At the r2SCAN level, FeNiCuGe2 (P3m1) (remark: the magnetic order is undecided) shows a maximum atomic magnetic moment μ_max of 2.58 μ_B, a μ_0M of 0.00 T, an unsigned degree of spin polarisation at E_F of 0.00 % and an energetic preference for ferromagnetism over the lowest-lying alternative ordering of -1 meV per magnetic atom.

At the r²SCAN+rVV10 level, Cs1 O1 Te2 Ti2 (P4/mmm) shows a maximum atomic magnetic moment μ_max of 0.64 μ_B, a μ_0M of 0.00 T, an unsigned degree of spin polarisation at E_F of 0.00 % and an energetic preference for ferromagnetism over the lowest-lying alternative ordering of -44 meV per magnetic atom.

According to PBEsol, Cr8 Ru1 (I4/mmm) (remark: the magnetic order is undecided) has a maximum atomic magnetic moment μ_max of 0.42 μ_B, a μ_0M of 0.00 T, an unsigned degree of spin polarisation at E_F of 0.00 % and an energetic preference for ferromagnetism over the lowest-lying alternative ordering of -1 meV per magnetic atom.

At the r2SCAN level, Co1 Si1 Ti1 (P-62m) shows a maximum atomic magnetic moment μ_max of 0.92 μ_B, a μ_0M of 0.00 T, an unsigned degree of spin polarisation at E_F of 0.00 % and an energetic preference for ferromagnetism over the lowest-lying alternative ordering of -30 meV per magnetic atom.

According to r²SCAN+U+rVV10, Hf2WO6 (C2/m) has a maximum atomic magnetic moment μ_max of 0.98 μ_B, a μ_0M of 0.00 T and an energetic preference for ferromagnetism over the lowest-lying alternative ordering of -3 meV per magnetic atom.

At the r2SCAN level, Li2GeVO5 (P4/nmm) (remark: the magnetic order is undecided) shows a maximum atomic magnetic moment μ_max of 0.70 μ_B, a μ_0M of 0.00 T and an energetic preference for ferromagnetism over the lowest-lying alternative ordering of 0.0 meV per magnetic atom.

According to r²SCAN+U, Ba7CaNb4V4O24 (Cm) has a maximum atomic magnetic moment μ_max of 1.47 μ_B, a μ_0M of 0.00 T and an energetic preference for ferromagnetism over the lowest-lying alternative ordering of -16 meV per magnetic atom.

At the r2SCAN level, Ta4FeGa (P4/mcc) shows a maximum atomic magnetic moment μ_max of 1.68 μ_B, a μ_0M of 0.00 T, an unsigned degree of spin polarisation at E_F of 0.00 % and an energetic preference for ferromagnetism over the lowest-lying alternative ordering of -32 meV per magnetic atom.

At the r²SCANh level, O16 Sn7 V1 (Immm) (remark: the magnetic order is undecided) shows a maximum atomic magnetic moment μ_max of 0.84 μ_B, a μ_0M of 0.04 T and an energetic preference for ferromagnetism over the lowest-lying alternative ordering of 0.0 meV per magnetic atom.

At the r2SCAN level, Mn3 Pt7 (Cmmm) shows a maximum atomic magnetic moment μ_max of 4.09 μ_B, a μ_0M of 0.00 T, an unsigned degree of spin polarisation at E_F of 0.00 % and an energetic preference for ferromagnetism over the lowest-lying alternative ordering of -60 meV per magnetic atom.

At the r2SCAN level, Cu1 Nb36 O96 Sr5 (P1) (remark: the magnetic order is undecided) shows a maximum atomic magnetic moment μ_max of 0.63 μ_B and a μ_0M of 0.01 T.

According to r²SCAN+U, Mg7 Mo16 O32 Pb1 (I-42m) has a maximum atomic magnetic moment μ_max of 1.73 μ_B, a μ_0M of 0.00 T and an energetic preference for ferromagnetism over the lowest-lying alternative ordering of -231 meV per magnetic atom.

According to r²SCAN+U, Ba1 Co1 O6 Te1 (P312) has a maximum atomic magnetic moment μ_max of 0.96 μ_B, a μ_0M of 0.00 T and an energetic preference for ferromagnetism over the lowest-lying alternative ordering of -1 meV per magnetic atom.

According to r²SCAN+rVV10, EuZn5 (P6/mmm) has a maximum atomic magnetic moment μ_max of 6.76 μ_B, a μ_0M of 0.00 T, an unsigned degree of spin polarisation at E_F of 0.00 % and an energetic preference for ferromagnetism over the lowest-lying alternative ordering of -19 meV per magnetic atom.

According to r2SCAN, Al1 Hf1 Ti1 (P6_3/mmc) has a maximum atomic magnetic moment μ_max of 0.75 μ_B, a μ_0M of 0.00 T, an unsigned degree of spin polarisation at E_F of 0.00 % and an energetic preference for ferromagnetism over the lowest-lying alternative ordering of -24 meV per magnetic atom.

According to r2SCAN, Be4 Cd3 P16 Sn8 Tc1 (I-4) (remark: the magnetic order is undecided) has a maximum atomic magnetic moment μ_max of 0.20 μ_B, a μ_0M of 0.01 T, an unsigned degree of spin polarisation at E_F of 16 % and an energetic preference for ferromagnetism over the lowest-lying alternative ordering of -1 meV per magnetic atom.

At the r²SCAN+rVV10 level, Ru2VGe (Fm-3m) (remark: the magnetic order is undecided) shows a maximum atomic magnetic moment μ_max of 1.03 μ_B, a μ_0M of 0.22 T, an unsigned degree of spin polarisation at E_F of 98 % and an energetic preference for ferromagnetism over the lowest-lying alternative ordering of 3 meV per magnetic atom.

At the PBE0 level, Ag1 Ba3 F32 La8 (P1) (remark: the magnetic order is undecided) shows a maximum atomic magnetic moment μ_max of 0.63 μ_B and a μ_0M of 0.02 T.

According to r2SCAN, Cd2Mn3O8 (C2/m) has a maximum atomic magnetic moment μ_max of 2.54 μ_B, a μ_0M of 0.00 T and an energetic preference for ferromagnetism over the lowest-lying alternative ordering of -2 meV per magnetic atom.

According to r²SCAN+U, Li1 O4 Ti1 V1 (Imma) has a maximum atomic magnetic moment μ_max of 1.49 μ_B, a μ_0M of 0.00 T and an energetic preference for ferromagnetism over the lowest-lying alternative ordering of -8 meV per magnetic atom.

According to r²SCAN+rVV10, Mn1 Ni1 Si2 (P2_1) has a maximum atomic magnetic moment μ_max of 1.66 μ_B, a μ_0M of 0.00 T, an unsigned degree of spin polarisation at E_F of 0.00 % and an energetic preference for ferromagnetism over the lowest-lying alternative ordering of -25 meV per magnetic atom.

According to r²SCAN+rVV10, inverse trirutile Cr2WO6 has a maximum atomic magnetic moment μ_max of 2.34 μ_B, a μ_0M of 0.00 T and an energetic preference for ferromagnetism over the lowest-lying alternative ordering of -24 meV per magnetic atom. Experimentally, it has an ordered moment of 2.14 μB (for Cr, 4.2 K).

According to r2SCAN, Cr1 Ir6 O36 Sc17 (P1) (remark: the magnetic order is undecided) has a maximum atomic magnetic moment μ_max of 2.42 μ_B, a μ_0M of 0.05 T and an energetic preference for ferromagnetism over the lowest-lying alternative ordering of 0.0 meV per magnetic atom.

At the r²SCAN0 level, Al15 O48 V1 Y16 (P-1) (remark: the magnetic order is undecided) shows a maximum atomic magnetic moment μ_max of 1.50 μ_B and a μ_0M of 0.03 T.

At the r2SCAN level, Co3 Ni2 (R-3m) shows a maximum atomic magnetic moment μ_max of 1.97 μ_B, a μ_0M of 1.52 T, an unsigned degree of spin polarisation at E_F of 70 % and an energetic preference for ferromagnetism over the lowest-lying alternative ordering of 18 meV per magnetic atom. In experiments on Ni0.4Co0.6 (alloy, fcc, Fm-3m), the saturation magnetisation is 1.4 T.

At the r²SCAN+rVV10 level, Bi8 Ge7 Nb1 Te20 (Cm) (remark: the magnetic order is undecided) shows a maximum atomic magnetic moment μ_max of 1.87 μ_B, a μ_0M of 0.03 T and an energetic preference for ferromagnetism over the lowest-lying alternative ordering of 1 meV per magnetic atom.

According to r2SCAN, Hf4 N3 (R-3m) (remark: the magnetic order is undecided) has a maximum atomic magnetic moment μ_max of 0.09 μ_B, a μ_0M of 0.08 T and an unsigned degree of spin polarisation at E_F of 16 %.

At the r2SCAN level, Dy1 Sc1 Te1 (P4/nmm) (remark: 4f moments left out; the magnetic order is undecided) shows a maximum atomic magnetic moment μ_max of 0.48 μ_B, a μ_0M of 0.00 T, an unsigned degree of spin polarisation at E_F of 0.00 % and an energetic preference for ferromagnetism over the lowest-lying alternative ordering of -2 meV per magnetic atom.

According to r2SCAN, O48 Pb15 Ru1 Zr16 (P1) (remark: the magnetic order is undecided) has a maximum atomic magnetic moment μ_max of 1.23 μ_B, a μ_0M of 0.02 T and an energetic preference for ferromagnetism over the lowest-lying alternative ordering of 0.0 meV per magnetic atom.

At the r²SCAN+U level, Cu16 La15 O48 Sc1 (R3) shows a maximum atomic magnetic moment μ_max of 0.80 μ_B and a μ_0M of 0.00 T.

According to r²SCAN+rVV10, As7 Au1 In8 S32 (P1) (remark: the magnetic order is undecided) has a maximum atomic magnetic moment μ_max of 0.41 μ_B, a μ_0M of 0.02 T and an energetic preference for ferromagnetism over the lowest-lying alternative ordering of 0.0 meV per magnetic atom.

According to r²SCAN+rVV10, Co1 Y1 Zn11 (C2/m) has a maximum atomic magnetic moment μ_max of 1.34 μ_B, a μ_0M of 0.00 T, an unsigned degree of spin polarisation at E_F of 0.00 % and an energetic preference for ferromagnetism over the lowest-lying alternative ordering of -11 meV per magnetic atom.